DFT results

## bixbyite Y2O3, Zn_i diffusion, path: the lowest for long-range travel, charge +2
PBEsol results
remark: not checked against measurements
lowest principal value of the saddle's elastic dipole less the ground state's orientation average (positive if it expands the crystal): -9.5 eV
middle principal value of the saddle's elastic dipole less the ground state's orientation average (positive if it expands the crystal): -0.1 eV
highest principal value of the saddle's elastic dipole less the ground state's orientation average (positive if it expands the crystal): 1.7 eV

## clean (001) surface of monoclinic HfO2, ordered monolayer of the phosphonic acid C6H2F5O3P (R-PO(OH)2 → RPO3H* + H*, R = pentafluorophenyl, H* on a surface anion)
BEEF-vdW on rev-vdW-DF2 geometries results
remark: not checked against measurements; the surface may rebuild to a lower form; a small difference, which magnifies errors; at one density or more, protons moved, so the layer isn't quite the equation's product; at one density or more, includes a rearrangement of the surface
reaction energy per added molecule (on going from 2.53 to 3.79 per nm², negative if favourable): -1.1 eV

## bare Ge(100) p(2×2) surface with tilted dimers, surface Ge atom (bonded to 3 Ge, and to C of the adsorbate; 0.5 Å below the adsorbate-free surface's top heavy atom) beside intact adsorbed hexafluoroacetylacetone (enol), coverage 0.78 per nm²
r2SCAN+rVV10 results
shortest bond length Ge-Ge: 2.45 Å
longest bond length Ge-Ge: 2.48 Å
bond length Ge-C (to the adsorbate): 2.06 Å

## F-doped 2H-WSe2 (P63/mmc) with 2.08% of Se sites substituted (6.7×10²⁰ cm⁻³), bulk layered crystal, periodic array of neutral dopants, at the undoped r2SCAN+rVV10 lattice, site symmetry m, no spin-orbit coupling
r2SCAN on r2SCAN+rVV10 geometries results
remark: not checked against measurements; another form is close in energy, and other methods may prefer it
dopant scattering potential for electrons (rms matrix element times cell volume, between states 0.64 Å⁻¹ apart and 0.01 eV from the band edge): 34 eV Å³